Simulation summary

With DFT-r2SCAN, we obtain for BeWO4 (space group F-43m) a VRH shear modulus G of 29.93 GPa, an isotropic Young's modulus in the Voigt–Reuss–Hill (VRH) scheme of 80.65 GPa, a Poisson's ratio νH in the Hill approximation of 0.347, an isotropic aggregate VP of 6.000 km s⁻¹ and a vt (polycrystal) of 2.904 km s⁻¹.

With DFT-PBEsol, we obtain for scheelite SrWO4 a VRH shear modulus G of 31.99 GPa, an isotropic Young's modulus in the Voigt–Reuss–Hill (VRH) scheme of 83.53 GPa, an elastic stiffness c11 of 120.2 GPa, an elastic stiffness c12 of 64.67 GPa, an elastic stiffness c13 of 44.10 GPa and an elastic stiffness c33 of 104.2 GPa.